| Compound | System | Method | Remark | Result |
|---|---|---|---|---|
| InGaZnO$_{4}$ in the amorphous state | Zn atom (bonded to 4 O; 2.58 Å from the defect) at an O vacancy holding two H (charge +2; as one H on metal and a hydroxyl; the missing O was bonded to 1 Ga and 3 Zn; nearest metals Zn at 1.8 Å, Zn at 1.9 Å, Zn at 2.7 Å, Ga at 3.1 Å and In at 3.4 Å) | LAK on r²SCAN geometries | such values missed their lab check; a learned potential made the glass | ⁶⁷Zn NQCC (C_Q) 37.0 MHz |
| amorphous indium zinc oxide with an atomic In:Zn ratio of 1:3 | Zn atom (with a share of the trapped electrons; neighbours O at 1.93 and 2.04 Å; nearest metal Zn at 2.48 Å; 2.03 Å from the defect) at an O vacancy holding one H (charge -1; as H on metal; the missing O was bonded to 1 In and 3 Zn; nearest metals Zn at 1.9 Å, Zn at 2.0 Å, Zn at 2.1 Å, In at 2.1 Å and Zn at 3.0 Å) | r²SCAN | such values missed their lab check; a learned potential made the glass; it may ionize in a larger cell; metals trap two of the electrons, and in HSE06 such forms are almost never as stable as charge +1 | ⁶⁷Zn NQCC (C_Q) 40.7 MHz; η (EFG) 0.68 |